DFT results

[r2SCAN+rVV10] Bi2 Nd1 S6 Tl3 [C2/m]: formation energy = -0.9 eV/atom
[r2SCAN meta-GGA] Ni2 Sb3 Te1 [Pm]: elastic constant (C44) = 37.0 GPa, elastic constant (C55) = 64.3 GPa, elastic constant (C66) = 45.7 GPa, elastic constant (C15) = 2.7 GPa, elastic constant (C25) = -1.5 GPa, elastic constant (C35) = 0.3 GPa
[r2SCAN+U] Cr1 F4 Sr1 [C2/c]: other spins edge below the valence band top = 4.10 eV, other spins edge above the conduction band bottom = 0.27 eV
[r2SCAN meta-GGA] BaMgAg2 [R-3m]: width of hyperbolic range = 0.00 eV, mean interband ε2 from 800 to 2500 nm = 24
[r2SCAN meta-GGA] Al6 Ni1 Pd5 [Immm] (remark: metallic, and in good metals electrons carry most of the heat): bulk over shear modulus = 2.71, longitudinal sound speed = 5.82 km/s, transverse sound speed = 2.89 km/s, mean sound speed = 3.25 km/s, Debye temperature = 403 K, minimum lattice thermal conductivity = 1.1 W/(m K)
[r2SCAN+U] BaYbCo4O7 [Cc]: magnetic moment = 0.2 μB/atom
[r2SCAN+rVV10] C₈H₆Br₄ [P-1]: nearest neighbours (C–H) = 1.08 Å, nearest neighbours (C–C) = 1.38 Å, nearest neighbours (C–Br) = 1.89 Å
[r2SCAN meta-GGA] Au1 Mg4 Sn1 [R-3m]: colour CIELAB (L*) = 67, colour CIELAB (a*) = 19, colour CIELAB (b*) = -10, colour CIELAB (C*) = 21